TlAgCdTe3 (Cm) by the study of doping limits (r2SCAN+rVV10, against HSE06's band edges) → n-type pinning energy below the CBM -0.02 eV, p-type doping limit above the VBM 0.18 eV, doping limit (lesser of n-type and p-type) -0.02 eV
AgCuHgSe4Si (I-4, #82) by the study of doping limits (r2SCAN, against HSE06's band edges) → n-type pinning energy below the CBM 0.081 eV, p-type doping limit above the VBM 0.47 eV
Ag2GeSSe2 (Cmc21, #36) by the study of doping limits (r2SCAN+rVV10, against HSE06's band edges) → n-type pinning energy below the CBM 0.181 eV, p-type doping limit above the VBM -0.22 eV
hexagonal BaTiO3 (P63/mmc) by the study of doping limits (r2SCAN, against HSE06's band edges) → n-type pinning energy below the CBM -0.85 eV, p-type doping limit above the VBM 1.35 eV
ScGaO3 (R3c) by the study of doping limits (r2SCAN, against HSE06's band edges) → n-type pinning energy below the CBM 1.03 eV, p-type doping limit above the VBM 1.30 eV
Ba3O7Sn2 (I4/mmm, #139) by the study of doping limits (r2SCAN, against HSE06's band edges) → n-type pinning energy below the CBM -0.644 eV, p-type doping limit above the VBM 0.94 eV
AsCuGa2Te2 (I-4m2, #119) by the study of doping limits (r2SCAN, against HSE06's band edges) → n-type pinning energy below the CBM 0.24 eV, p-type doping limit above the VBM -0.30 eV, larger of the doping-limit offsets EC − E_lim(n) and E_lim(p) − EV 0.24 eV
MgHg3S4 (P-43m) by the study of doping limits (r2SCAN+rVV10, against HSE06's band edges) → n-type pinning energy below the CBM -0.42 eV, p-type doping limit above the VBM 0.37 eV, larger of the doping-limit offsets EC − E_lim(n) and E_lim(p) − EV 0.37 eV